DFT results

a 5-atom Al cluster on bare TaC(100), lowest flat-lying form / r2SCAN+rVV10 / shortest Al-Al bond length in the cluster: 2.91 angstrom / shortest distance to a surface C atom: 2.02 angstrom / sum of the Bader charges of the cluster atoms: 2.95 e / total Hirshfeld spin moment of the cluster: 0.0 Bohr magnetons / E_adh, frozen free-cluster reference (positive = bound): 11.16 eV